ScY₂La₃Te₆ [No. 12], neutral antisite Sc on the La sublattice (site 1 of 2), 36-atom supercell, referenced to the pure elements; HSE06 (remark: doubtful: it includes the strain energy of another functional's geometry); E_form: 1.66 eV
Ga₂In₉Mg [No. 123], neutral Ar in an interstitial position, 24-atom supercell, referenced to the pure elements; SG4 (remark: doubtful: it includes the strain energy of another functional's geometry); E_form: 1.79 eV
Ge₁₁Si [No. 146], neutral vacancy on the Si sublattice, 48-atom cell, Si-rich growth conditions; HSE06 (remark: doubtful: it includes the strain energy of another functional's geometry); E_form: 3.02 eV
La5CSe4 [I4], neutral H interstitial, 40-atom cell, from the pure elements; HSE06 (remark: doubtful: it includes the strain energy of another functional's geometry); E_form: -0.34 eV